First-principles data

Compound; Space group; System; Theory; Remark; Result
Mg3Hf2TiIr3Ga3; Imm2, No. 44; +1.2% isotropic strain within the (001) plane; DFT (r2SCAN); -; "first-shell Mg bond distance (max.) 3.294 Å; perpendicular strain ε_⊥ along the (001) normal -1.747 %"
Mg2SiO4; Cmc2_1, No. 36; +1.2% isotropic strain within the (001) plane; DFT (r2SCAN); -; "first-shell Mg bond distance (max.) 2.120 Å; perpendicular strain ε_⊥ along the (001) normal -0.631 %"
MgCd2WO6; R3; +3% shear strain between [0001] and [11-20]; DFT (r2SCAN); doubtful: two programs disagree under PBEsol; first-shell Mg bond distance (max.) 2.155 Å
SrMg2Ti2O7; Imm2, No. 44; at 4 gigapascals; DFT (r2SCAN); -; "first-shell Mg bond distance (max.) 2.182 Å; ΔV/V -2.719 %"
Mg4Cd2TeSe5; P1, No. 1; -; DFT-PBEsol; -; first-shell Mg bond distance (max.) 2.758 Å
CaMg2CdO4; Cmmm, No. 65; -; DFT (r2SCAN); -; first-shell Mg bond distance (max.) 2.269 Å
Mg3ZnO4; C2/m; at 3 GPa; DFT (r2SCAN); -; "first-shell Mg bond distance (max.) 2.096 Å; ΔV/V -1.631 %"
β-NaFeO2-type MgSiN2; -; +0.75% isotropic strain within the (100) plane; DFT (r2SCAN); -; "first-shell Mg bond distance (max.) 2.135 Å; perpendicular strain ε_⊥ along the (100) normal -0.503 %"
BeMg3Te4; Cm, No. 8; -1.5% strain applied along the [010] axis; DFT (r2SCAN); -; "first-shell Mg bond distance (max.) 2.853 Å; mean transverse strain ε_trans 0.407 %"
Mg6Ga3Si2Ge; C2, No. 5; -0.8% isotropic strain within the (001) plane; DFT (r2SCAN); -; "first-shell Mg bond distance (max.) 2.936 Å; perpendicular strain ε_⊥ along the (001) normal 0.470 %"
ordered Mg0.6Zn0.2Cd0.2; Imm2, No. 44; at 2 gigapascals; DFT (r2SCAN); -; "first-shell Mg bond distance (max.) 3.323 Å; ΔV/V -3.744 %"
MgB2C2; Pnnm, No. 58; at 5 gigapascals; DFT (r2SCAN); -; "first-shell Mg bond distance (max.) 2.409 Å; ΔV/V -3.699 %"
BaMg2O3; Immm, No. 71; -; DFT (r2SCAN); -; first-shell Mg bond distance (max.) 2.104 Å
MgSiO3 post-perovskite; Cmcm; -2% uniaxial strain along [010]; DFT (r2SCAN); -; "first-shell Mg bond distance (max.) 2.280 Å; mean transverse strain ε_trans 0.275 %"
MgCd2ZnSO3; Pm, No. 6; +1.6% strain applied along the [010] axis; hybrid DFT (HSE06); -; "first-shell Mg bond distance (max.) 2.091 Å; mean transverse strain ε_trans -0.548 %"